{"formula": "SrPrCo4P4", "sg": "P4/mmm, no. 123", "xc": "r²SCAN", "ΔHf [eV/atom]": -0.91}